## GaMg3 [Pm-3m, No. 221], (111) surface, 5.0 Å thick layer
r2SCAN+SOC results
workfunction: 3.99 eV

## C2OTi6 [P42/mnm, No. 136], (001) surface, 9.2 Å thick layer
DFT-PBEsol results
workfunction: 3.28 eV

## S6Sn2V [R-3, No. 148], sheet, 2-layer
DFT-r2SCAN results
DOS near EF (about ±0.2 eV): 0.292 states/eV per atom

## ScZrRuIr [F-43m], Nb substituting for Sc, 1 in 8
r2SCAN+SOC results
DOS near EF (about ±0.4 eV): 0.548 states/eV per atom

## BiCaIO2 [Cmcm, No. 63], (110) surface, 15.7 Å thick layer
DFT-PBEsol results
computed energy gap: 2.94 eV

## B8Cr7Mo8Ni [Cm, No. 8]
PET-OMat-S (machine-learned potential) results
bulk modulus B: 270 GPa

## I6Rb2Ru [Fm-3m, No. 225], (111) surface, 12.7 Å thick layer
WC results
workfunction: 5.24 eV

## BiHf6HgPb [P-6, No. 174]
PET-OMAD-S (machine-learned potential) results
G_VRH: 36.53 GPa
E_Hill: 98.84 GPa
maximum phonon frequency at Γ (simulation cell): 168.1 cm⁻¹
energy of mixing ΔE_mix (reference states: Hf6HgBi2 and Hf6HgPb2, both in space group P-62m): -3.065 meV per atom
polycrystalline Poisson's ratio ν (Hill average): 0.353
longitudinal wave velocity of the polycrystalline aggregate: 3.364 km/s

## CuRh8 [I4/mmm, No. 139]
DFT-r2SCAN results
atomic volume: 13.6 Å^3/atom

## AlB2As3 [I-4m2], (100) surface, 5.3 Å film
DFT-PBEsol results
specific surface energy: 1.08 J/m²

## TiSn2S6, Nb substituting for Ti in a sheet, 1 in 4
DFT-r2SCAN results
length of lattice vector a: 6.287 Å
vertical height h between the lowest and highest atoms: 2.869 Å
⟨dNN⟩ (dopant site, 6-fold coordination): 2.486 Å
relative change in area per atom: 0.745 %

## γ′-Co3Ti, Re(Ti) defect, 1/8 substitution
DFT-r2SCAN results
remark: doubtful
DOS near EF (about ±0.4 eV): 0.818 states/eV per atom
spin polarization ratio near the Fermi energy: -74.54 %
net spin magnetic moment per cell: 19.54 Bohr magnetons
largest local magnetic moment (spin contribution): 1.250 Bohr magnetons

## SrPd4Si4 [I4/m], (101) surface, 8.0 Å film
DFT-HSE06 results
remark: doubtful: it includes the strain energy of another functional's geometry
specific surface energy: 1.32 J/m²

## AgPt2Se3 [P-3m1, No. 164]
SOGGA results
bulk modulus B: 73 GPa

## Fe4MoTi6W [I4/mmm, No. 139]
EAM (force field) results
atomic volume: 15.0 Å^3/atom

## Ga3MnNi2 [P4/mmm, No. 123], (110) surface, 5.8 Å thick layer
DFT-PBEsol results
remark: doubtful
spin polarization ratio near the Fermi energy: -17.01 %

## BeCsF3 [P212121, No. 19], (001) surface, 12.9 Å thick layer
DFT-r2SCAN results
computed lowest direct bandgap: 7.319 eV

## Pt4RhV5 [P4/mmm, No. 123]
vdW-DF3-opt1 results
DOS near EF (about ±0.2 eV): 0.815 states/eV per atom

## In3N2P [P3m1, No. 156]
DFT-r2SCAN results
length of lattice vector a: 3.737 Å
lattice parameter c: 18.42 Å

## IrPdSi2 [Pmc21, No. 26], (110) surface, 9.0 Å thick layer
DFT-HSE06 results
computed energy gap: 0.00 eV

## TaTi5 [P-62m, No. 189]
DFT-HSE06 results
computed energy gap: 0.00 eV

## Bi2Ge2O7 [C2/m], (110) surface, 17.0 Å film
DFT-HSE06 results
computed energy gap: 3.43 eV

## BaSbTl [P63mc, No. 186], (11-20) surface, 9.7 Å thick layer
PBEsol+D3 results
remark: doubtful: it includes the strain energy of another functional's geometry
specific surface energy: 0.58 J/m²

## CoMo2Ni [I4/mmm, No. 139]
DFT (LDA) results
remark: doubtful: it includes the strain energy of another functional's geometry
formation energy from the elements: 0.00 eV atom⁻¹